Calculated properties

monoclinic LuZnGaO$_4$ [P2/m, no. 10] by HSE06 -> formation energy -2.45 eV per atom
orthorhombic NbGaGe [Cmcm, no. 63] by PBE0 -> formation energy -0.43 eV per atom
tetragonal Hf$_4$Ge$_5$Se$_5$ [I4/mmm, no. 139] by r²SCAN+rVV10 -> formation energy -0.91 eV per atom
tetragonal Ba$_2$HgTe$_2$ [P4/nmm, no. 129] by r²SCAN+rVV10 -> formation energy -1.62 eV per atom
tetragonal V$_6$WRu [I4/mmm, no. 139] by r2SCAN -> formation energy -0.19 eV per atom
Au2Ta4N3 [P63/mmc] by PBEsol -> formation energy -0.84 eV per atom
tetragonal BeSiB$_2$N$_4$ [I$\bar{4}$, no. 82] by HSE06 -> formation energy -1.20 eV per atom
CsSr2Au3 [Cmcm] by r2SCAN -> formation energy -0.66 eV per atom
HfRe2 [P63/mmc] by r2SCAN -> formation energy -0.44 eV per atom
orthorhombic BiSbS$_3$ [Pnma, no. 62] by r²SCAN+rVV10 -> formation energy -0.38 eV per atom
Be(HCO3)2 [C2/c] by r²SCAN+rVV10 -> formation energy -1.62 eV per atom
cubic CeTh$_3$O$_8$ [Pm$\bar{3}$m, no. 221] by r2SCAN -> formation energy -4.07 eV per atom